DFT results

Within hybrid DFT (HSE06), Sb substituting for Te in Cu2ZnSiS2Te2 (C2) (1 in 8) is found to have a calculated widest gap in the density of states around EF of 1.226 eV and a calculated occupied-unoccupied gap of 0.000 eV.
Within MS0, Sr4Sn2PO7 (No. 8) (intermediate defect pair) is found to have a calculated widest gap in the density of states around EF of 0.876 eV and a calculated occupied-unoccupied gap of 0.876 eV.
A neutral S vacancy (next to 1 Pt and 2 Ti) in TiPtS2Se2 (Pm) (24-atom cell) was studied in DD-r2SCANH+SOC (remark: doubtful: the cells may differ in a second way, such as a distortion that only some of them made, so their differences needn't come from the stated change), where its calculated widest gap in the density of states around EF equals 0.739 eV and its calculated occupied-unoccupied gap equals 0.739 eV.
Iodine incorporated on the selenium sublattice (I_{Se}) (3-fold site) in orthorhombic Sb2Se3 (1/24 substitution) was studied in DFT (LDA), where its calculated widest gap in the density of states around EF equals 0.537 eV and its calculated occupied-unoccupied gap equals 0.000 eV. Measurements on undoped Sb2Se3 (orthorhombic, Pnma) find a band gap of 1.2 eV.
Al substituting for Ga in AgGaSe2 (P-4m2) (1 in 8) was studied in M08-SO, where its calculated widest gap in the density of states around EF equals 2.740 eV and its calculated occupied-unoccupied gap equals 2.740 eV. Measurements on undoped AgGaSe2 (I-42d) find a band gap of 1.81 eV (298 K, direct).
Ga6P4AsSb (No. 156) was studied in HSEsol, where its calculated widest gap in the density of states around EF equals 0.538 eV and its calculated occupied-unoccupied gap equals 0.538 eV.
Within hybrid DFT (HSE06), selenium incorporated on the iodine sublattice (Se_{I}) (site 1 of 2) in CuFeBr2I2 (No. 1) (1/8 substitution) is found to have a calculated widest gap in the density of states around EF of 1.392 eV, a calculated occupied-unoccupied gap of 1.392 eV, a total spin moment per cell of 1 Bohr magnetons and a highest spin moment of any atom of 3.930 Bohr magnetons.
Within hybrid DFT (HSE06), HgCN2 (No. 14) is found to have a calculated widest gap in the density of states around EF of 3.233 eV and a calculated occupied-unoccupied gap of 3.233 eV.
Within r2SCANh, Hf substituting for Sc (site 2 of 2) in Sc2TiVO6 (R3) (12.5% Hf) (remark: not the ground state) is found to have a calculated widest gap in the density of states around EF of 0.930 eV, a calculated occupied-unoccupied gap of 0.000 eV, a total spin moment per cell of 13 Bohr magnetons and a highest spin moment of any atom of 2.254 Bohr magnetons.
SbTaO4 (No. 52) was studied in hybrid DFT (HSE06), where its calculated widest gap in the density of states around EF equals 4.176 eV and its calculated occupied-unoccupied gap equals 4.176 eV. Experimentally, SbTaO4 (phase not stated) has a band gap of 3.7 eV (powder).
Within revPBE0, tellurium incorporated on the sulfur sublattice (Te_{S}) (site 3 of 5) in Hf2Sn2S5Se3 (No. 6) (20% Te substitution) is found to have a calculated widest gap in the density of states around EF of 0.924 eV and a calculated occupied-unoccupied gap of 0.924 eV.
Within DD-r2SCANH, beryllium incorporated on the tin sublattice (Be_{Sn}) in rutile SnO2 (No. 136) (1/8 substitution) is found to have a calculated widest gap in the density of states around EF of 3.158 eV and a calculated occupied-unoccupied gap of 0.000 eV. When SnO2 (P42/mnm) is measured, the band gap is 3.6 eV (n-type).